Calculated properties

Q: What does r2SCAN meta-GGA give for the (111) surface of Hf1 Re1 [#221]?
A: The specific surface energy is 2.90 J/m².

Task: estimate the DFT (PBEsol) result for the (212) surface of Li13Zn11N12 [P1].
Answer: specific surface energy 0.89 J/m²

Q: What does r2SCAN meta-GGA give for the (111) surface of Al1 Ir1 Pt8 Zn2 [#123]?
A: The specific surface energy is 1.92 J/m².

Task: estimate the r2SCAN meta-GGA result for the (113) surface of Ca2 Mg1 Pd13 Si2 [#99].
Answer: specific surface energy 1.44 J/m²

Task: estimate the r2SCAN meta-GGA result for the (411) surface of Ba3 Bi4 O12 [#229].
Answer: specific surface energy 0.84 J/m²

Task: estimate the r²SCAN+rVV10 result for the (11-28) surface of I2 Pb1 [#194].
Answer: specific surface energy 0.21 J/m²

Q: What does r²SCAN+rVV10 give for the (100) surface of Ge3 O24 Se8 Sn1 [#14]?
A: The specific surface energy is 0.95 J/m².

Q: What does r²SCAN+rVV10 give for the (010) surface of F8 S1 [#2]?
A: The specific surface energy is 0.07 J/m².

Task: estimate the r2SCAN meta-GGA result for the (52-70) surface of Hf1 O12 W6 [#148].
Answer: specific surface energy 0.88 J/m²

Q: What does r2SCAN meta-GGA give for the (110) surface of B1 Nd1 O3 [#62]?
A: The specific surface energy is 1.06 J/m².

Q: What does r2SCAN meta-GGA give for the (001) surface of Si1 Ti1 [#63]?
A: The specific surface energy is 1.97 J/m².

Q: What does r2SCAN meta-GGA give for the (11-1) surface of Ag2 Ba1 Ge1 S3 Se1 [#8] (remark: perhaps lowered by a distortion)?
A: The specific surface energy is 0.44 J/m².

Q: What does r2SCAN meta-GGA give for the (001) surface of Cd4 Se3 Te1 [#121]?
A: The specific surface energy is 0.43 J/m².

Q: What does r²SCAN+rVV10 give for the (001) surface of Bi4 S5 Te1 [#10]?
A: The specific surface energy is 0.14 J/m².

Task: estimate the r2SCAN meta-GGA result for the (100) surface of Al1 Na1 Se2 [#33].
Answer: specific surface energy 0.43 J/m²

Task: estimate the r2SCAN meta-GGA result for the (22-1) surface of Cu1 Pd2 Te2 [#5].
Answer: specific surface energy 0.49 J/m²